Calculated properties

r2SCAN ΔSCF on r2SCAN+rVV10 geometries run on clean NiAl(110) surface, surface Ni atom (bonded to 6 Al and 4 Ni, and to 2 C of the adsorbate; level with the adsorbate-free surface's top heavy atom) beside intact adsorbed hexafluoroacetylacetone (enol), adsorbed at an areal density of 1.08/nm² (remark: its lab check passed, but had no case like this) finished: Ni 2p3/2 binding energy (referenced to the Fermi level, calibrated to one measured line) = 853.26 eV, Ni 2p3/2 binding energy shift relative to the substrate peak = 0.39 eV, initial-state contribution to the substrate-referenced nickel 2p3/2 binding-energy shift = 0.27 eV, final-state (screening) contribution to the Ni 2p3/2 binding energy shift from the substrate line = 0.12 eV
r2SCAN ΔSCF on r2SCAN+rVV10 geometries run on bare NiSi(010), in the setting Pnma, whose b is the shortest axis, surface Ni atom (bonded to 4 Si, and to O of the adsorbate; 0.1 Å above the adsorbate-free surface's top heavy atom) beside intact adsorbed CF3COOH, coverage 0.89 per nm² (remark: its lab check passed, but had no case like this; the thin slab distorts; the surface is metastable, as it has a lower form; its calibration, in a metal, may not carry over; at best metastable, as a reacted form is lower) finished: Ni 2p3/2 binding energy (referenced to the Fermi level, calibrated to one measured line) = 852.78 eV